Simulation summary

Q: What does DFT (PBEsol) give for Pd<sub>2</sub>Au<sub>3</sub>Sb<sub>2</sub>Si<sub>3</sub> in P2/m, monoclinic?
A: The cell volume per atom is 18.2 Å^3/atom.

Task: estimate the PET-OMAD-S+D3(BJ) (machine-learned potential) result for beta-indium(II) selenide in P6<sub>3</sub>/mmc, hexagonal.
Answer: cell volume per atom 27.5 Å^3/atom

Task: estimate the SevenNet-l3i5 (machine-learned potential) result for lanthanum lutetium oxide in P3m1, trigonal.
Answer: cell volume per atom 14.7 Å^3/atom

Q: What does DFT-LDA give for WMoO<sub>6</sub> in Amm2, orthorhombic?
A: The cell volume per atom is 11.9 Å^3/atom.

Task: estimate the DFT (PBEsol) result for AlB<sub>2</sub>P<sub>2</sub>As in Imm2, orthorhombic.
Answer: cell volume per atom 14.9 Å^3/atom

Task: estimate the PET-MAD-S 1.6 (machine-learned potential) result for Li3AgAuF5 in Imm2.
Answer: cell volume per atom 10.7 Å^3/atom

Task: estimate the DFT-LDA result for Al<sub>4</sub>S<sub>2</sub>SeTe in Pm, #6.
Answer: cell volume per atom 25.0 Å^3/atom

Task: estimate the PET-MAD-S 1.6+D3(BJ) (machine-learned potential) result for AlNbAs2Br2 in Pm.
Answer: cell volume per atom 24.6 Å^3/atom

Q: What does DFT (PBEsol) give for Zn<sub>2</sub>NCl in Pna2<sub>1</sub>, orthorhombic?
A: The cell volume per atom is 16.3 Å^3/atom.

Task: estimate the Stillinger-Weber (force field) result for Cd<sub>2</sub>HgSe<sub>2</sub>S in P3m1, trigonal.
Answer: cell volume per atom 26.9 Å^3/atom

Q: What does SevenNet-0 (machine-learned potential) give for InCu3O2 in R-3m (remark: doubtful: it relaxed to a cell whose proportions differ from the given one's by over 8%)?
A: The cell volume per atom is 14.7 Å^3/atom.

Q: What does DFT (PBE) give for Al<sub>6</sub>As<sub>5</sub>P in P31m, trigonal?
A: The cell volume per atom is 23.0 Å^3/atom.

Q: What does r²SCAN+D3(BJ) give for Hf<sub>2</sub>TiS<sub>6</sub> in C2/m, monoclinic?
A: The cell volume per atom is 21.2 Å^3/atom.

Q: What does MACE-MPA-0+D3(BJ) (machine-learned potential) give for Zn2Sc3GaO8 in R-3m?
A: The cell volume per atom is 11.7 Å^3/atom.

Q: What does DFT (PBE) give for ZrPtNiSi2 in F222?
A: The cell volume per atom is 15.1 Å^3/atom.

Task: estimate the PET-MAD-S 1.6 (machine-learned potential) result for InGaNAs in P3m1, trigonal.
Answer: cell volume per atom 19.0 Å^3/atom